Ga dangling bond (backed by two As and one O) with Mg in place of the Ga near the interface of Al2O3 on Ga-terminated GaAs(001), 0.7 Å into the GaAs from interface 1, its upper cation-terminated (001) face against Al$_{2}$O$_{3}$ | r2SCAN meta-GGA (remark: one site in one model; a metastable level in HSE06; the defect moves or rebonds away from this site; the same calculation in HSE06 missed its lab check) | energy of the +2/+1 transition level relative to the valence-band edge of GaAs 0.02 eV
Ga on As's site near the interface of pseudomorphic Al0.25Ga0.75As on GaAs(001), distance into Al$_{0.25}$Ga$_{0.75}$As from interface 1: 4.9 Å, first coordination shell of 1 Al and 3 Ga | HSE06 hybrid DFT (remark: one site in one model; one charge is only metastable; not converged with the cell's size; this method missed its lab check) | energy of the +2/+1 transition level relative to the valence-band edge of GaAs -0.21 eV | trap level (+2/+1) below E$_{C}$ of GaAs 1.46 eV | energy of the +2/+1 transition level relative to the valence-band edge of Al$_{0.25}$Ga$_{0.75}$As -0.08 eV | trap level (+2/+1) below E$_{C}$ of Al$_{0.25}$Ga$_{0.75}$As 1.65 eV
a Ga dangling bond (backed by three As) with added H near the interface of HfO2 on GaAs(110), 0.9 Å into the GaAs from interface 1, the upper (110) face of GaAs against HfO2 | r2SCAN meta-GGA (remark: one site in one model; one charge is only metastable; a lower structure may be missing; the same calculation in HSE06 missed its lab check) | energy of the 0/-2 transition level relative to the valence-band edge of GaAs 1.08 eV